Computed values

Calculations on off-center substitutional N at the Si site in TiSi2 (space group No. 70) (a < b < c axis setting) with RPBE (remark: not checked against measurements) yield a formation energy above that of the most favorable N site, at the Ti-rich extreme where the formation energy of a native defect falls to zero of 0.45 eV, a formation energy above that of the most favorable N site, at the Si-rich extreme where the formation energy of a native defect falls to zero of 2.27 eV and a ΔE_f relative to the most stable N site (midpoint chemical potentials) of 1.29 eV.

Calculations on W_{C} in 3C-SiC with r²SCAN yield a closest tungsten–carbon distance, charge state +4 of 2.07 angstrom, an off-centre displacement of the W atom at charge +4 of 1.42 angstrom, a closest tungsten–silicon distance, charge state +2 of 2.27 angstrom, an off-centre displacement of the W atom at charge +2 of 0.92 angstrom, a closest tungsten–silicon distance, charge state +1 of 2.24 angstrom and an off-centre displacement of the W atom at charge +1 of 1.00 angstrom.